Computed values

| compound | symmetry | functional | result |
|---|---|---|---|
| InSn₂Bi | R3m | r2SCAN+rVV10 | occupation n_5p per Sn atom 2.4; band center ε_5p − EF of occupied Sn states -2.90 eV; occupation n_6s per Bi atom 1.8; band center ε_6s − EF of occupied Bi states -10.88 eV; occupation n_6p per Bi atom 3.0; band center ε_6p − EF of occupied Bi states -2.95 eV |
| Na₂UB₂O₇ | C2/c | DFT-r2SCAN | occupation n_6d per U atom 1.7; occupied U 6d band centre relative to the VBM -3.56 eV; occupation n_5f per U atom 2.5; occupied U 5f band centre relative to the VBM -1.87 eV; occupation n_2p per B atom 1.0; occupied B 2p band centre relative to the VBM -4.58 eV |
| Cs2Li2GeS4 | P-1 | r2SCAN+rVV10 | occupation n_5p per Cs atom 6.0; occupied Cs 5p band centre relative to the VBM -7.54 eV; occupation n_4s per Ge atom 1.2; occupied Ge 4s band centre relative to the VBM -9.40 eV; occupation n_4p per Ge atom 2.2; occupation n_3p per S atom 5.0 |
| Tc2SeS3 | P-1 | r2SCAN+rVV10 | occupation n_4d per Tc atom 5.7; occupied Tc 4d band centre relative to the VBM -3.08 eV; occupation n_4p per Se atom 4.3; occupied Se 4p band centre relative to the VBM -2.67 eV; occupation n_3p per S atom 4.3; occupied S 3p band centre relative to the VBM -3.80 eV |